Computed values

[r2SCAN meta-GGA] Tb5O4(SeO3)2Cl3 [C2/m]: 46 component of the elastic stiffness tensor in Voigt notation = 8.7 GPa
[r²SCAN+rVV10] triclinic C2H3N3O4SZn [P-1]: 24 component of the elastic stiffness tensor in Voigt notation = 6.9 GPa, 25 component of the elastic stiffness tensor in Voigt notation = -1.0 GPa, 26 component of the elastic stiffness tensor in Voigt notation = 17.6 GPa, 34 component of the elastic stiffness tensor in Voigt notation = 11.0 GPa, 35 component of the elastic stiffness tensor in Voigt notation = -2.7 GPa, 36 component of the elastic stiffness tensor in Voigt notation = -4.0 GPa
[r2SCAN meta-GGA] rhombohedral YMg2Ti3S8 [R-3m]: 11 component of the elastic stiffness tensor in Voigt notation = 111 GPa, 12 component of the elastic stiffness tensor in Voigt notation = 49.7 GPa, 13 component of the elastic stiffness tensor in Voigt notation = 53.3 GPa, 33 component of the elastic stiffness tensor in Voigt notation = 145 GPa, 44 component of the elastic stiffness tensor in Voigt notation = 26.1 GPa, 14 component of the elastic stiffness tensor in Voigt notation = 8.8 GPa
[r²SCAN+U] monoclinic MgMn2V4O12 [C2]: 46 component of the elastic stiffness tensor in Voigt notation = -6.0 GPa